Within r2SCAN+rVV10 shifted to the HSE06 gap, Mo3Se4S2 [P3m1, #156] is found to have a refractive index at long wavelengths of 3.54, an electronic permittivity of 12.5, a refractive index at 589 nm of 4.39, a birefringence at long wavelengths of 0.806, a birefringence at 589 nm of 1.540 and an onset of direct absorption at 1 per μm of 1.75 eV.
Within r2SCAN shifted to the HSE06 gap, LaHgO2Br [P21/m] is found to have a refractive index at long wavelengths of 2.10, an electronic permittivity of 4.40, a refractive index at 589 nm of 2.16, a birefringence at long wavelengths of 0.094, a birefringence at 589 nm of 0.106 and a Abbe number of 26.
Within r2SCAN shifted to the HSE06 gap, β-K2SO4-type rubidium molybdate is found to have a refractive index at long wavelengths of 1.73, an electronic permittivity of 3.00, a refractive index at 589 nm of 1.76, a birefringence at long wavelengths of 0.021, a birefringence at 589 nm of 0.022 and a Abbe number of 37.
CaZn3F8 [Cm, #8] was studied in r2SCAN shifted to the HSE06 gap, where its refractive index at long wavelengths equals 1.46, its electronic permittivity equals 2.13, its refractive index at 589 nm equals 1.47, its birefringence at long wavelengths equals 0.006, its birefringence at 589 nm equals 0.006 and its Abbe number equals 89.
Within r2SCAN+rVV10 shifted to the HSE06 gap, C2H3N5O2 [P21/c] is found to have a refractive index at long wavelengths of 1.73, an electronic permittivity of 2.98, a refractive index at 589 nm of 1.76, a birefringence at long wavelengths of 0.250, a birefringence at 589 nm of 0.278 and a Abbe number of 27.
Within r2SCAN shifted to the HSE06 gap, ordered K0.25Na0.75F [Cmmm, #65] is found to have a refractive index at long wavelengths of 1.36, an electronic permittivity of 1.84, a refractive index at 589 nm of 1.36, a birefringence at long wavelengths of 0.001, a birefringence at 589 nm of 0.001 and a Abbe number of 99.
C14H32Gd2O28 [P-1, #2] was studied in r2SCAN+rVV10 shifted to the HSE06 gap, where its refractive index at long wavelengths equals 1.60, its electronic permittivity equals 2.55, its refractive index at 589 nm equals 1.61, its birefringence at long wavelengths equals 0.047, its birefringence at 589 nm equals 0.050 and its Abbe number equals 63.
Within r2SCAN+rVV10 shifted to the HSE06 gap, Te2S3Cl [P-1] is found to have a refractive index at long wavelengths of 3.02, an electronic permittivity of 9.09, a refractive index at 589 nm of 4.26, a birefringence at long wavelengths of 0.541, a birefringence at 589 nm of 2.292 and an onset of direct absorption at 1 per μm of 1.84 eV.
Within r2SCAN shifted to the HSE06 gap, Ag2PtF8 [C2/m, #12] is found to have a refractive index at long wavelengths of 2.13, an electronic permittivity of 4.55, a refractive index at 589 nm of 2.98, a birefringence at long wavelengths of 0.305, a birefringence at 589 nm of 0.625 and an onset of direct absorption at 1 per μm of 2.18 eV.
PbCrTeO6 [C2] was studied in r2SCAN shifted to the HSE06 gap, where its refractive index at long wavelengths equals 2.26, its electronic permittivity equals 5.12, its refractive index at 589 nm equals 2.14, its birefringence at long wavelengths equals 0.205, its birefringence at 589 nm equals 0.614 and its onset of direct absorption at 1 per μm equals 1.88 eV.
Within r2SCAN shifted to the HSE06 gap, Ba2ZnO3 [C2/c, #15] is found to have a refractive index at long wavelengths of 1.92, an electronic permittivity of 3.70, a refractive index at 589 nm of 1.96, a birefringence at long wavelengths of 0.019, a birefringence at 589 nm of 0.021 and a Abbe number of 32.
Within r2SCAN+rVV10 shifted to the HSE06 gap, Sb2O2(SO4) [P21212] is found to have a refractive index at long wavelengths of 1.91, an electronic permittivity of 3.65, a refractive index at 589 nm of 1.95, a birefringence at long wavelengths of 0.062, a birefringence at 589 nm of 0.071 and a Abbe number of 31.
Within r2SCAN+U shifted to the HSE06 gap, Na3MnGa3O8 [R-3m] is found to have a refractive index at long wavelengths of 1.90, an electronic permittivity of 3.60, a refractive index at 589 nm of 1.95, a birefringence at long wavelengths of 0.146, a birefringence at 589 nm of 0.167 and a Abbe number of 25.
MgCd7O8 [P3m1] was studied in r2SCAN shifted to the HSE06 gap, where its refractive index at long wavelengths equals 2.14, its electronic permittivity equals 4.59, its refractive index at 589 nm equals 2.22, its birefringence at long wavelengths equals 0.022, its birefringence at 589 nm equals 0.130 and its onset of direct absorption at 1 per μm equals 1.46 eV.
Within r2SCAN+rVV10 shifted to the HSE06 gap, C12H14O2S [P21] is found to have a refractive index at long wavelengths of 1.77, an electronic permittivity of 3.15, a refractive index at 589 nm of 1.82, a birefringence at long wavelengths of 0.172, a birefringence at 589 nm of 0.197 and a Abbe number of 23.
YCu3S3 [R-3, #148] was studied in r2SCAN shifted to the HSE06 gap, where its refractive index at long wavelengths equals 2.81, its electronic permittivity equals 7.91, its refractive index at 589 nm equals 3.13, its birefringence at long wavelengths equals 0.139, its birefringence at 589 nm equals 0.237 and its onset of direct absorption at 1 per μm equals 2.69 eV.
HfV2F8 [C2/m] was studied in r2SCAN+U shifted to the HSE06 gap, where its refractive index at long wavelengths equals 1.56, its electronic permittivity equals 2.44, its refractive index at 589 nm equals 1.58, its birefringence at long wavelengths equals 0.047, its birefringence at 589 nm equals 0.054 and its Abbe number equals 39.
Ag2ZnF8 [P2_1/c, #14] was studied in r2SCAN shifted to the HSE06 gap, where its refractive index at long wavelengths equals 1.85, its electronic permittivity equals 3.43, its refractive index at 589 nm equals 1.95, its birefringence at long wavelengths equals 0.457, its birefringence at 589 nm equals 0.551 and its Abbe number equals 10.
Within r2SCAN+U shifted to the HSE06 gap, Mg6CoMnO8 [P4/mmm, #123] is found to have a refractive index at long wavelengths of 1.80, an electronic permittivity of 3.24, a refractive index at 589 nm of 1.83, a birefringence at long wavelengths of 0.018, a birefringence at 589 nm of 0.024 and a Abbe number of 44.
C3H10I3NO3Pb [C2, #5] was studied in r2SCAN+rVV10 shifted to the HSE06 gap, where its refractive index at long wavelengths equals 2.04, its electronic permittivity equals 4.18, its refractive index at 589 nm equals 2.19, its birefringence at long wavelengths equals 0.145, its birefringence at 589 nm equals 0.300 and its Abbe number equals 6.9.
Within r2SCAN+rVV10 shifted to the HSE06 gap, BiIrBr6 [C2, #5] is found to have a refractive index at long wavelengths of 2.26, an electronic permittivity of 5.11, a refractive index at 589 nm of 2.39, a birefringence at long wavelengths of 0.097, a birefringence at 589 nm of 0.117 and a Abbe number of 12.
Within r2SCAN shifted to the HSE06 gap, AgN3O4 [Pbca, #61] is found to have a refractive index at long wavelengths of 1.86, an electronic permittivity of 3.45, a refractive index at 589 nm of 1.92, a birefringence at long wavelengths of 0.425, a birefringence at 589 nm of 0.486 and a Abbe number of 18.
Within r2SCAN+rVV10 shifted to the HSE06 gap, TaMoS4 [Cm, #8] is found to have a refractive index at long wavelengths of 4.90, an electronic permittivity of 24.0, a refractive index at 589 nm of 2.98, a birefringence at long wavelengths of 2.061, a birefringence at 589 nm of 0.737 and an onset of direct absorption at 1 per μm of 0.75 eV.
Rb3Na2TlBi2 [P3m1, #156] was studied in r2SCAN shifted to the HSE06 gap + spin-orbit coupling, where its refractive index at long wavelengths equals 3.84, its electronic permittivity equals 14.7, its refractive index at 589 nm equals 2.58, its birefringence at long wavelengths equals 0.087, its birefringence at 589 nm equals 0.081 and its onset of direct absorption at 1 per μm equals 0.57 eV.